LDA predicts that scheelite-type SrMoO4 has a highest Γ phonon frequency (with NAC) of 919 1/cm. HSE06 predicts that Ba2CuTeO6 (C2/m) has a highest Γ phonon frequency (with NAC) of 747 1/cm. When CdTe (F-43m) is measured, the zone-centre LO phonon is 168 cm⁻¹ (zincblende, 300 K, FIR reflectivity and Raman). r²SCAN0 predicts that CdTe has a highest Γ phonon frequency (with NAC) of 168 1/cm and a longitudinal-optical (LO) phonon frequency at the Brillouin zone center of 168 1/cm. r²SCAN+rVV10, harmonic gives stibnite Sb2S3 (Pnma) a highest Γ phonon frequency (with NAC) of 345 1/cm.